DFT results

| formula | case | functional | remark | result |
|---|---|---|---|---|
| wurtzite-type Al$_{0.67}$Sc$_{0.33}$N(0001) capacitor with Si-terminated CoSi$_{2}$(111) electrodes at zero bias | 8 cation planes thick, ordered alloy with zigzag chains of the rarer cation, fluorite-type CoSi2 strained to fit the film, abrupt single-domain model, polarized from bottom to top, with one N moved from the film's outermost layer into the electrode at the top interface, one per 83 Å², neutral cell, planes counted from the interface that the polarization points away from | r²SCAN+rVV10 | not checked against measurements; an electrode reconstructed | out-of-plane polar cation-anion offset in cation plane 7 0.50 Å; out-of-plane polar cation-anion offset in cation plane 8 0.59 Å |
| a shorted capacitor of tetragonal (P4mm) PbTiO3 (001) between RuO2-ended SrRuO3(001) electrodes | 17 cation planes thick, ending in PbO, cubic perovskite SrRuO3 strained to fit the film, abrupt single-domain model, planes counted from the interface that the polarization points away from | r²SCAN+rVV10 | not checked against measurements | out-of-plane polar cation-anion offset in cation plane 7 0.33 Å; out-of-plane polar cation-anion offset in cation plane 8 0.26 Å; out-of-plane polar cation-anion offset in cation plane 9 0.33 Å; out-of-plane polar cation-anion offset in cation plane 10 0.26 Å; out-of-plane polar cation-anion offset in cation plane 11 0.33 Å; out-of-plane polar cation-anion offset in cation plane 12 0.26 Å |
| ferroelectric t-BaTiO$_{3}$(001) (P4mm) between (001)-oriented rhodium plates with no voltage across them | 17 cation planes thick, ending in BaO, fcc Rh strained to fit the film, abrupt single-domain model, planes counted from the interface that the polarization points away from | r²SCAN+rVV10 | not checked against measurements | out-of-plane polar cation-anion offset in cation plane 7 0.15 Å; out-of-plane polar cation-anion offset in cation plane 8 0.15 Å; out-of-plane polar cation-anion offset in cation plane 9 0.15 Å; out-of-plane polar cation-anion offset in cation plane 10 0.15 Å; out-of-plane polar cation-anion offset in cation plane 11 0.15 Å; out-of-plane polar cation-anion offset in cation plane 12 0.15 Å |
| wurtzite-type Zn$_{0.67}$Mg$_{0.33}$O(0001) capacitor with N-terminated NbN(111) electrodes at zero bias | monodomain layer 8 cation planes thick, lower-fraction cation ordered into zigzag chains, abrupt junctions, B1-phase NbN strained to be commensurate with the layer, plane index rising toward the interface P points to | r²SCAN+rVV10 | not checked against measurements; an electrode reconstructed | out-of-plane polar cation-anion offset in cation plane 7 0.61 Å; out-of-plane polar cation-anion offset in cation plane 8 0.63 Å |
| wurtzite-phase AlN(0001) layer between two chromium (110) contacts held at the same potential | 8 cation planes thick, bcc Cr strained to fit the film, abrupt single-domain model, planes counted from the interface that the polarization points away from | r²SCAN+rVV10 | not checked against measurements | out-of-plane polar cation-anion offset in cation plane 7 0.60 Å; out-of-plane polar cation-anion offset in cation plane 8 0.64 Å |
| wurtzite-phase AlN(0001) layer between two aluminum (111) contacts held at the same potential | 8 cation planes thick, fcc Al strained to fit the film, abrupt single-domain model, polarized from bottom to top, with one N moved from the film's outermost layer into the electrode at the top interface, one per 58 Å², neutral cell, planes counted from the interface that the polarization points away from | r²SCAN+rVV10 | not checked against measurements; an electrode reconstructed | out-of-plane polar cation-anion offset in cation plane 7 0.59 Å; out-of-plane polar cation-anion offset in cation plane 8 0.65 Å |
| wurtzite-phase Al$_{0.67}$Sc$_{0.33}$N(0001) layer between two molybdenum (110) contacts held at the same potential | 10 cation planes thick, ordered alloy with zigzag chains of the rarer cation, bcc Mo strained to fit the film, abrupt single-domain model, planes counted from the interface that the polarization points away from | r²SCAN+rVV10 | not checked against measurements | out-of-plane polar cation-anion offset in cation plane 7 0.52 Å; out-of-plane polar cation-anion offset in cation plane 8 0.52 Å; out-of-plane polar cation-anion offset in cation plane 9 0.51 Å; out-of-plane polar cation-anion offset in cation plane 10 0.54 Å |
| ferroelectric t-PbTiO$_{3}$(001) (P4mm) between (001)-oriented platinum plates with no voltage across them | 17 cation planes thick, ending in PbO, fcc Pt strained to fit the film, abrupt single-domain model, with Sr in place of all the outermost cations at its top interface, polarized toward the top interface, planes counted from the interface that the polarization points away from | r²SCAN+rVV10 | not checked against measurements | out-of-plane polar cation-anion offset in cation plane 7 0.30 Å; out-of-plane polar cation-anion offset in cation plane 8 0.24 Å; out-of-plane polar cation-anion offset in cation plane 9 0.30 Å; out-of-plane polar cation-anion offset in cation plane 10 0.24 Å; out-of-plane polar cation-anion offset in cation plane 11 0.30 Å; out-of-plane polar cation-anion offset in cation plane 12 0.24 Å |